DFT results

hydroxylated α-cristobalite SiO₂(101) (single silanols, 4.9 OH/nm²), Cl atom (bonded to Ge; accepting an H bond from O; one of 2 alike) of intact adsorbed GeCl2, coverage 0.61 × 10¹⁴ cm⁻² / r²SCAN on r²SCAN+rVV10 geometries / initial-state Bader charge of Cl (no core hole): -0.60 e / Cl Bader charge (core-hole state, incl. hole charge): 0.09 e / screening electrons gained by the adsorbate with the core hole (Bader count, which overstates charge transfer): 0.10
p(2×2) asymmetric-dimer reconstruction of clean Si(100), Cl atom (in AlCl2; bonded to Al; one of 2 alike) of reacted AlMeCl2 (split into AlCl2 (on Si) and CH3 (on Si)), coverage 0.85 × 10¹⁴ cm⁻² / r²SCAN on r²SCAN+rVV10 geometries (remark: other products may be lower) / initial-state Bader charge of Cl (no core hole): -0.80 e / Cl Bader charge (core-hole state, incl. hole charge): -0.01 e / screening electrons gained by the adsorbate with the core hole (Bader count, which overstates charge transfer): 0.36 / highest minus lowest initial-state Cl 2p3/2 core-level shift (CLS) among like atoms: 0.16 eV